Calculated properties

With DFT (r2SCAN), we obtain for an yttrium substitutional on calcium in Ca2CuO3 (Immm, no. 71) (10% Y doping) a density of states within about 0.4 eV of the Fermi level of 0.174 states/eV per atom.

Calculations on Nb4NiAs (P4/mcc, no. 124) with r²SCAN+rVV10 yield a density of states within about 0.4 eV of the Fermi level of 0.805 states/eV per atom.

Calculations on Ba2NiP (R3m) with N12 yield a density of states within about 0.4 eV of the Fermi level of 0.643 states/eV per atom.

Calculations on a platinum substitutional on palladium (next to 4 Mg and 8 Pd) in MgCoPd6 (P4/mmm, no. 123) (1 of 24 replaced) with WC yield a density of states within about 0.4 eV of the Fermi level of 1.104 states/eV per atom, a spin polarisation near the Fermi level of -32.51 %, a net spin moment of the cell of 12.35 μB and a largest spin moment on one atom of 2.053 μB.

With r²SCAN+rVV10, we obtain for a neutral copper-on-nickel antisite in NiAg2Cu4 (I4mm, no. 107) (35-atom simulation cell) a density of states within about 0.4 eV of the Fermi level of 0.372 states/eV per atom.

With r²SCAN+rVV10, we obtain for Ca3YNi8 (Cm, no. 8) a density of states within about 0.4 eV of the Fermi level of 0.793 states/eV per atom.

With hybrid DFT (HSE06), we obtain for a tin substitutional on magnesium (site 1 of 2) in Ba5SrMg4 (P4/mmm, no. 123) (1 of 16 replaced) a density of states within about 0.4 eV of the Fermi level of 0.860 states/eV per atom.

Calculations on Zr2CoNiGe2 (P-4m2, no. 115) with DFT (r2SCAN) yield a density of states within about 0.4 eV of the Fermi level of 0.444 states/eV per atom, a spin polarisation near the Fermi level of -15.35 % and a largest spin moment on one atom of 1.230 μB.

Calculations on a neutral Ag vacancy (14-fold site) in Mg3Ag4Al (R-3m) (32-atom cell) with hybrid DFT (HSE06) yield a density of states within about 0.4 eV of the Fermi level of 0.250 states/eV per atom.

Calculations on a strontium substitutional on barium in BaRhCu2 (R3m, no. 160) (1 of 8 replaced) with DFT-PBEsol yield a density of states within about 0.4 eV of the Fermi level of 0.575 states/eV per atom.

Calculations on the neutral molybdenum vacancy (next to 3 Al, 10 Mo and 1 Ti) in TiMo6Al (C2/m, no. 12) (24-atom simulation cell) with MS1 yield a density of states within about 0.4 eV of the Fermi level of 0.763 states/eV per atom.

With r²SCAN+rVV10, we obtain for Ru substituting for Rh in Sr2Rh2Ga3 (C2/m) (1 in 8) (remark: doubtful: the cells may differ in a second way, such as a distortion that only some of them made, so their differences needn't come from the stated change) a density of states within about 0.4 eV of the Fermi level of 0.406 states/eV per atom.